Computed values

Task: estimate the a mean-field microkinetic model on r2SCAN+rVV10//rev-vdW-DF2 (worse than guessing on published processes) result for thermal ALD of Mo on Mo(321) from Mo((CH3)3CN)2(N(CH3)2)2, then O2, then H2 (doses: 10 Pa for 2 s then 100 Pa for 10 s then 100 Pa for 10 s, with 5 s purges) (remark: this model missed its lab check; every site acts as a step edge in the model; the model has no sink for the precursor's carbon, so any that stays limits growth; saturation is unsure, as dense layers rebuild the surface; no growth of Mo, with solid MoO2 favoured; that may be false, as this functional puts deposition too far uphill).
Answer: net Mo loading per cycle at T = 100 °C 0.00 atoms/nm², net Mo loading per cycle at T = 200 °C 0.00 atoms/nm² and net Mo loading per cycle at T = 300 °C 0.00 atoms/nm²